DFT results

[DFT (PBE)] LiBiBr₄, 2D sheet: hole conductivity effective mass (directional harmonic mean) = 1.200 m0
[DFT (r2SCAN)] Rb₃Cl₂Br (P-6m2) (remark: doubtful): hole conductivity effective mass (directional harmonic mean) = 2.745 m0
[DFT (r2SCAN)] 1T-HfS2 (P-3m1), +3% biaxial strain in the (0001) plane: hole conductivity effective mass (directional harmonic mean) = 0.696 m0
[PBE+D4] NaBiO₂ (C2/c), uniaxially strained by +1.5% along [001], zero transverse strain: hole conductivity effective mass (directional harmonic mean) = 0.463 m0, ΔE vs. the undeformed cell = 1.499 meV per atom, σ (uniaxial, tension positive) = 2.034 GPa